DFT results

* Na4FeO3 (Cc, No. 9): r²SCAN+U (remark: without LO-TO splitting) highest phonon wavenumber at q = 0 (without LO–TO splitting) 584 cm⁻¹
* CuMg14FeO16 (Pmmm, No. 47): r²SCAN+U (remark: has imaginary modes; without LO-TO splitting) highest phonon wavenumber at q = 0 (without LO–TO splitting) 625 cm⁻¹
* Ba2Cu2HfS5 (C2/m, No. 12): DFT-r2SCAN (remark: without LO-TO splitting) highest phonon wavenumber at q = 0 (without LO–TO splitting) 334 cm⁻¹
* MgZn3Se4 (P-43m): DFT-r2SCAN (remark: without LO-TO splitting) highest phonon wavenumber at q = 0 (without LO–TO splitting) 301 cm⁻¹
* CaH4C4O6 (C2221, No. 20): DFT-r2SCAN (remark: without LO-TO splitting) highest phonon wavenumber at q = 0 (without LO–TO splitting) 3259 cm⁻¹
* K3U2ZrO9 (P3m1, No. 156): r²SCAN+U (remark: without LO-TO splitting) highest phonon wavenumber at q = 0 (without LO–TO splitting) 824 cm⁻¹
* SnP3 (R-3m, No. 166): DFT-r2SCAN (remark: without LO-TO splitting) highest phonon wavenumber at q = 0 (without LO–TO splitting) 408 cm⁻¹
* Ag2CuF4 (Cmmm, No. 65): DFT-r2SCAN (remark: has imaginary modes; without LO-TO splitting) highest phonon wavenumber at q = 0 (without LO–TO splitting) 477 cm⁻¹
* ZnPt3O6 (Cmmm, No. 65): DFT-r2SCAN (remark: without LO-TO splitting) highest phonon wavenumber at q = 0 (without LO–TO splitting) 741 cm⁻¹
* ZrNbO4F (P2221): DFT-r2SCAN (remark: without LO-TO splitting) highest phonon wavenumber at q = 0 (without LO–TO splitting) 894 cm⁻¹
* Na3WO4F (Pnma, No. 62): DFT-r2SCAN (remark: without LO-TO splitting) highest phonon wavenumber at q = 0 (without LO–TO splitting) 956 cm⁻¹
* CsP4N7 (Pnma, No. 62): DFT-r2SCAN (remark: without LO-TO splitting) highest phonon wavenumber at q = 0 (without LO–TO splitting) 1356 cm⁻¹
* Ag2HgGeS4 (Pc, No. 7): DFT-r2SCAN (remark: without LO-TO splitting) highest phonon wavenumber at q = 0 (without LO–TO splitting) 379 cm⁻¹
* ErFe3(BO3)4 (R32): r²SCAN+U (remark: without LO-TO splitting) highest phonon wavenumber at q = 0 (without LO–TO splitting) 1290 cm⁻¹
* Zr5Ga4 (P63/mcm, No. 193): DFT-r2SCAN (remark: has imaginary modes; without LO-TO splitting) highest phonon wavenumber at q = 0 (without LO–TO splitting) 253 cm⁻¹
* Mg2SnSiP4 (I-4, No. 82): DFT-r2SCAN (remark: without LO-TO splitting) highest phonon wavenumber at q = 0 (without LO–TO splitting) 461 cm⁻¹